| Compound | Space group | Case | Theory | Remark | Result | measured |
|---|---|---|---|---|---|---|
| VNi3N | Pm-3m, cubic | - | GGA-PBE | - | crystal density 7.332 g/cm3; mean distance to the closest neighbouring atom 2.054 Å; unit-cell parameter a 3.793 Å; avg. NN distance at the Ni site (2 neighbors) 1.897 Å | - |
| LiInC12 | P6/mmm | - | GGA-PBE | doubtful | crystal density 2.271 g/cm3; mean distance to the closest neighbouring atom 1.702 Å; cell parameter along the c axis 12.19 Å; avg. NN distance at the In site (18 neighbors) 4.385 Å | - |
| W2PtS4Se2 | Cm, monoclinic | - | PBE+D3(BJ) | - | crystal density 8.132 g/cm3; mean distance to the closest neighbouring atom 2.406 Å; unit-cell parameter a 12.29 Å; b 3.335 Å; cell parameter along the c axis 10.27 Å; β angle of the conventional unit cell 124.5 degrees | - |
| Nb4N | Pm-3m, cubic | - | GGA-PBEsol | - | crystal density 8.349 g/cm3; mean distance to the closest neighbouring atom 2.300 Å; unit-cell parameter a 4.249 Å; d_avg (Nb site to first-shell neighbours) 2.711 Å | - |
| AgAlSeS | I212121, orthorhombic | - | r²SCAN | - | crystal density 4.484 g/cm3; mean distance to the closest neighbouring atom 2.370 Å; unit-cell parameter a 5.757 Å; b 5.953 Å; cell parameter along the c axis 10.63 Å; avg. NN distance at the Al site (4 neighbors) 2.325 Å | - |
| SbNbSe4 | P-6m2, hexagonal | - | PBE+D3(BJ) | - | crystal density 6.350 g/cm3; mean distance to the closest neighbouring atom 2.700 Å; unit-cell parameter a 3.531 Å; cell parameter along the c axis 12.85 Å; avg. NN distance at the Sb site (6 neighbors) 2.782 Å | - |
| AlIn3Sb4 | Cm, monoclinic | - | r²SCAN | - | crystal density 5.288 g/cm3; mean distance to the closest neighbouring atom 2.758 Å; unit-cell parameter a 16.94 Å; b 4.557 Å; cell parameter along the c axis 7.883 Å; β angle of the conventional unit cell 117.6 degrees | - |
| Ba3SrTe4 | Pm-3m, cubic | +2% uniaxial deformation along [110] | GGA-PBEsol | - | crystal density 5.138 g/cm3; mean distance to the closest neighbouring atom 3.430 Å; shortest Ba–neighbor distance in the first coordination shell 3.430 Å; largest Ba–ligand distance in the first coordination shell 3.450 Å; ⟨ε_⊥⟩ -0.623 % | - |
| ReSSe | R3m, rhombohedral | - | PBE+D3(BJ) | - | crystal density 9.118 g/cm3; mean distance to the closest neighbouring atom 2.438 Å; unit-cell parameter a 3.128 Å; cell parameter along the c axis 19.16 Å; avg. NN distance at the Re site (6 neighbors) 2.474 Å | - |
| TaSbO | P21/c, monoclinic | - | GGA-PBEsol | - | crystal density 10.12 g/cm3; mean distance to the closest neighbouring atom 2.290 Å; unit-cell parameter a 6.402 Å; b 5.792 Å; cell parameter along the c axis 5.740 Å; β angle of the conventional unit cell 100.6 degrees | - |
| CoAgAl2 | P4/mmm, tetragonal | AFM, alternating (001) planes | GGA-PBEsol | - | crystal density 6.736 g/cm3; mean distance to the closest neighbouring atom 2.540 Å | - |
| Al3BSb4 | P-43m | -1% uniaxial strain along [001] | GGA-PBE | - | crystal density 4.474 g/cm3; mean distance to the closest neighbouring atom 2.486 Å; shortest Sb–neighbor distance in the first coordination shell 2.373 Å; largest Sb–ligand distance in the first coordination shell 2.678 Å; ⟨ε_⊥⟩ 0.331 % | - |
| IrCu2 | I4/mmm, tetragonal | - | GGA-PBEsol | - | crystal density 14.22 g/cm3; mean distance to the closest neighbouring atom 2.557 Å; unit-cell parameter a 2.622 Å; cell parameter along the c axis 10.85 Å; avg. NN distance at the Ir site (12 neighbors) 2.622 Å | - |
| CdMnO3 | I4/mcm | - | GGA-PBEsol | - | crystal density 7.056 g/cm3; mean distance to the closest neighbouring atom 1.966 Å; unit-cell parameter a 5.228 Å; cell parameter along the c axis 7.416 Å; avg. NN distance at the Cd site (8 neighbors) 2.455 Å | - |
| Pb2CGe | P3m1, trigonal | - | GGA-PBE | - | crystal density 7.985 g/cm3; mean distance to the closest neighbouring atom 2.455 Å; unit-cell parameter a 4.105 Å; cell parameter along the c axis 7.113 Å; d_avg (Pb site to first-shell neighbours) 2.425 Å | - |
| corundum-type V2O3 | R-3c, rhombohedral | AFM, alternating (10-10) planes | GGA-PBE | - | crystal density 5.018 g/cm3; mean distance to the closest neighbouring atom 1.965 Å | V2O3 (R-3c): density = 4.87 g/cm³ (293 K) |
| MnSbSe2I | C2/m, monoclinic | AFM, alternating (001) planes | GGA-PBE | - | crystal density 5.517 g/cm3; mean distance to the closest neighbouring atom 2.696 Å | - |
| IrCo2Ag | P4/mmm, tetragonal | - | GGA-PBE | - | crystal density 12.72 g/cm3; mean distance to the closest neighbouring atom 2.654 Å; unit-cell parameter a 3.881 Å; cell parameter along the c axis 3.622 Å; avg. NN distance at the Ir site (12 neighbors) 2.684 Å | - |
| Mg3In2GeO8 | Cm, monoclinic | - | GGA-PBEsol | - | crystal density 5.085 g/cm3; mean distance to the closest neighbouring atom 1.952 Å; unit-cell parameter a 17.00 Å; b 3.333 Å; cell parameter along the c axis 5.837 Å; β angle of the conventional unit cell 96.51 degrees | - |
| Ta2Nb2CrWN6 | P-6 | - | GGA-PBE | doubtful | crystal density 10.88 g/cm3; mean distance to the closest neighbouring atom 2.066 Å; unit-cell parameter a 5.160 Å; cell parameter along the c axis 5.741 Å; avg. NN distance at the Cr site (6 neighbors) 2.104 Å | - |
| SrBaZr2O6 | P4/mmm, tetragonal | - | GGA-PBE | - | crystal density 5.664 g/cm3; unit-cell parameter a 4.194 Å | - |
| BiAlO3 | R-3c, rhombohedral | - | GGA-PBE | - | crystal density 8.501 g/cm3; mean distance to the closest neighbouring atom 2.025 Å; unit-cell parameter a 5.419 Å; cell parameter along the c axis 13.08 Å; avg. NN distance at the Bi site (3 neighbors) 2.388 Å | BiAlO3 (perovskite, R3c): density = 8.201 g/cm³ (from unit-cell volume) |
| CdBrI | P-4m2, tetragonal | - | PBE+D3(BJ) | - | crystal density 4.817 g/cm3; unit-cell parameter a 4.292 Å; avg. NN distance at the Cd site (4 neighbors) 2.725 Å | - |
| TaPI | P-6m2, hexagonal | P-6m2 ordered phase, 35% dissimilar pairs | r²SCAN+D3(BJ) | - | crystal density 8.087 g/cm3; mean distance to the closest neighbouring atom 2.621 Å; unit-cell parameter a 3.636 Å; cell parameter along the c axis 24.31 Å | - |